Q: What does DFT (PBEsol) give for Pb5Se3Te2(100) (space group #12) (19.1 Å thick film)?
A: The E_surf is 0.40 J m-2.

Q: What does MACE-MPA-0 (machine-learned potential) give for the (010) surface of MnRuP2 (space group Pmc21) (18.3 Å film)?
A: The E_surf is 2.38 J m-2.

Task: estimate the MACE-MPA-0 (machine-learned potential) result for O4SiTi(100) (space group #65) (12.5 Å thick film).
Answer: E_surf 0.56 J m-2

Task: estimate the DFT-LDA result for the (001) surface of TiGe2O6 (space group C2) (5.8 Å film) (remark: doubtful: it includes the strain energy of another functional's geometry).
Answer: E_surf 1.49 J m-2

Task: estimate the DFT (PBE) result for CoLa2Ni(11-20) (space group #160) (4.0 Å thick film) (remark: doubtful: the cell's symmetry or starting geometry may have kept it from a lower structure).
Answer: E_surf 0.95 J m-2

Task: estimate the DFT (PBEsol) result for O3ZnZr(11-20) (space group #161) (7.9 Å thick film).
Answer: E_surf 1.22 J m-2

Task: estimate the DFT (PBEsol) result for HfSi4Ti(010) (space group #38) (7.2 Å thick film).
Answer: E_surf 2.16 J m-2

Q: What does DFT-LDA give for the (100) surface of AlTaO4 (space group C2/m) (17.4 Å film) (remark: doubtful: it includes the strain energy of another functional's geometry)?
A: The E_surf is 1.75 J m-2.

Q: What does DFT (PBE) give for IMgPZn(11-20) (space group #156) (6.4 Å thick film) (remark: doubtful: it includes the strain energy of another functional's geometry)?
A: The E_surf is 0.32 J m-2.

Task: estimate the DFT (PBEsol) result for bct In(001) (4.3 Å thick film).
Answer: E_surf 0.59 J m-2
Experimentally, In (I4/mmm) has a mean surface energy of 0.63 J/m² (generally measured just below melting point).

Task: estimate the DFT-LDA result for the (10-10) surface of SnPb2Si3Ge6 (space group P31m) (6.2 Å film) (remark: doubtful: it includes the strain energy of another functional's geometry).
Answer: E_surf 0.71 J m-2

Q: What does DFT (PBE) give for N2SiZn(11-20) (space group #156) (4.6 Å thick film)?
A: The E_surf is 1.22 J m-2.

Task: estimate the EAM (force field) result for the (110) surface of TaNi2 (space group I4/mmm) (4.5 Å film).
Answer: E_surf 2.04 J m-2

Task: estimate the DFT (PBE) result for Ge2Ni2Y(100) (space group #139) (8.1 Å thick film).
Answer: E_surf 1.46 J m-2

Q: What does SevenNet-l3i5 (machine-learned potential) give for Lu2O3(0001) (space group #164) (16.9 Å thick film)?
A: The E_surf is 0.76 J m-2.

Task: estimate the DFT (PBEsol) result for CoCu(11-20) (space group #166) (4.9 Å thick film).
Answer: E_surf 2.33 J m-2

Task: estimate the DFT-LDA result for wolframite-type O4ScTa(001) (space group #13) (7.6 Å thick film).
Answer: E_surf 1.75 J m-2

Q: What does r2SCAN+rVV10 give for the (100) surface of WMo3N2 (space group Imm2) (6.3 Å film) (remark: doubtful: it includes the strain energy of another functional's geometry)?
A: The E_surf is 2.54 J m-2.

Task: estimate the DFT (PBE) result for the (100) surface of rutile TiO2 (space group P42/mnm) (4.6 Å film) (remark: doubtful: it includes the strain energy of another functional's geometry).
Answer: E_surf 0.59 J m-2
Experimentally, TiO2 (rutile, P42/mnm) has a mean surface energy of 2.2 J/m² (anhydrous surface).

Q: What does SevenNet-l3i5 (machine-learned potential) give for AgCs2F6Y(110) (space group #225) (13.3 Å thick film)?
A: The E_surf is 0.23 J m-2.

Q: What does DFT (PBE) give for the (11-20) surface of Mg2Sn2As3 (space group R3m) (6.1 Å film)?
A: The E_surf is 0.46 J m-2.

Task: estimate the DFT (r2SCAN) result for the (100) surface of MgAlB4 (space group Immm) (7.6 Å film).
Answer: E_surf 2.73 J m-2

Q: What does DFT (PBE) give for wurtzite MgTe(10-10) (15.8 Å thick film)?
A: The E_surf is 0.32 J m-2.

Task: estimate the DFT (PBE) result for AlCo(10-10) (space group #166) (3.9 Å thick film) (remark: doubtful: it includes the strain energy of another functional's geometry).
Answer: E_surf 1.90 J m-2